r2SCAN gives neutral carbon in an interstitial position in B2 RuAl (space group #221) (32-atom cell, Ru-rich) a defect formation energy of 1.17 eV.
PBEsol predicts that a neutral W vacancy in WSi2 (space group Immm) (under -0.5% of biaxial strain in the (100) plane, 27-atom cell, Si-rich) has a defect formation energy of 2.04 eV.
PBE gives a neutral beryllium antisite on the gold site in FeSi-type AuBe (32-atom cell, Be-rich) (remark: doubtful: it includes the strain energy of another functional's geometry) a defect formation energy of 0.33 eV.
PBE+D3(BJ) gives a neutral W vacancy in TaNbW2S8 (space group Imm2) (24-atom cell, from the pure elements) a defect formation energy of 6.04 eV.
PBE predicts that a neutral titanium antisite on the strontium site in cubic SrTiO3 (40-atom cell, from the pure elements) (remark: doubtful: it includes the strain energy of another functional's geometry) has a defect formation energy of 4.73 eV.
r2SCAN+D3(BJ)-ATM predicts that the neutral oxygen vacancy (site 2 of 6) in Al3GaO6 (space group #8) (30-atom cell, from the pure elements) (remark: doubtful: it includes the strain energy of another functional's geometry) has a defect formation energy of 6.50 eV.
MACE-MPA-0 (machine-learned potential) gives the neutral tellurium vacancy in rock-salt SnTe (space group #225) (32-atom cell, Sn-rich) a defect formation energy of 1.13 eV.
PET-OMat-S (machine-learned potential) gives a neutral S vacancy in WMoSTe3 (space group P3m1) (24-atom cell, from the pure elements) (remark: doubtful: it includes the strain energy of another functional's geometry) a defect formation energy of 3.14 eV.